(0001) face of ruthenium with 25% of its hcp hollows filled by oxygen in a 2×2 superstructure, surface Ru atom (bonded to O and 9 Ru, and to C of the adsorbate; 1.0 Å below the adsorbate-free surface's top heavy atom) beside the adsorbed product of the step Ru(EtCp)2 → Ru(EtCp)* + EtCp*, adsorption density 0.99 nm⁻² / RPBE ΔSCF on r2SCAN+rVV10 geometries (remark: its lab check passed, but had no case like this; the product may have lower forms) / core-level Ru 3d5/2 binding energy (from the Fermi level, calibrated to one measured line): 279.92 eV / core-level Ru 3d5/2 binding-energy shift (relative to the substrate's own line): -0.08 eV